Simulation summary

According to HSE06, an oxygen divacancy in indium gallium zinc oxide (space group P2/m) (Ga and Zn ordered in rows, charge +1, spin 1/2, on the O site with 3 In and 1 Zn at a mean 2.12 Å and the O site with 3 In and 1 Zn at a mean 2.12 Å, about C2h symmetry, nucleus: In with 5 O at 2.12 to 2.20 Å, with the most spin, mean of 2 alike) (remark: this charge is never the stable one; the isotropic part lacks core polarization) has a principal ¹¹⁵In hyperfine value (smallest in size) of 1112 MHz, a principal ¹¹⁵In hyperfine value (middle in size) of 1113 MHz and a principal ¹¹⁵In hyperfine value (largest in size) of 1209 MHz.
At the HSE06 level, Mo on In's site next to interstitial F in bixbyite In2O3 (space group Ia-3) (charge +1, spin 1/2, on the In site with 6 O at a mean 2.19 Å, about C1 symmetry, nucleus: In with 6 O at 2.16 to 2.25 Å, 3.42 Å from the atom with the most spin) (remark: the isotropic part lacks core polarization) shows a principal ¹¹⁵In hyperfine value (smallest in size) of 141 MHz, a principal ¹¹⁵In hyperfine value (middle in size) of 141 MHz and a principal ¹¹⁵In hyperfine value (largest in size) of 148 MHz.